{"compound": "La3MgBi5", "space_group": "P63/mcm, #193", "system": "r2SCAN-relaxed structure", "method": "r²SCAN", "remark": "without dispersion, so weakly bound layers or chains may lie too far apart", "ballistic conductance per unit area across the (0001) plane [×10¹⁵ S/m²]": 0.280, "ballistic conductance per unit area across the (10-10) plane [×10¹⁵ S/m²]": 0.203, "ballistic conductance per unit area across the (11-20) plane [×10¹⁵ S/m²]": 0.206, "ballistic conductance per unit area across the (10-11) plane [×10¹⁵ S/m²]": 0.272}
{"compound": "(101) surface of α-cristobalite SiO2 with a single-silanol density of 4.9 nm⁻²", "system": "N atom (in a molecule with no bond to the surface; bonded to 2 C and Hf; accepting an H bond from O; one of 3 alike) of intact adsorbed HfCp(NMe2)3, at a coverage of 0.61/nm²", "method": "r²SCAN on r²SCAN+rVV10 geometries", "initial-state Bader charge of N (no core hole) [e]": -1.29, "final-state Bader charge of N, including the core-hole charge [e]": -1.19, "gain in QTAIM electron population of the adsorbate due to the core hole (exaggerates the charge transfer)": 0.11, "range (max − min) of N 1s shifts over like atoms in the initial-state approximation [eV]": 0.25}
{"compound": "wurtzite BeO", "space_group": "P63mc", "system": "Ge on Be's site", "method": "r²SCAN with HSE06 band edges", "remark": "an unsure finite-size correction; a charge may not be stable; such peaks were too low in GaN", "Eem (radiative h⁺ capture, initial charge +1) [eV]": 3.18}
{"compound": "C2H2N3⁻ dissolved in water", "system": "singlet; ligand, in any protonation state: 1,2,3-triazole", "method": "B3LYP-D4/C-PCM with 12 explicit outer waters", "average number of H-bonds donated to outer-shell waters": 0.0, "average number of hydrogen bonds accepted from outer-sphere water molecules": 4.7}